NbPdGe [P-6m2, #187] / SCAN+rVV10 / formation energy from the elements: -0.51 eV atom⁻¹
Ti3Si [Pm-3n, #223] / RPA@r2SCAN (remark: doubtful: it includes the strain energy of another functional's geometry) / formation energy from the elements: -0.37 eV atom⁻¹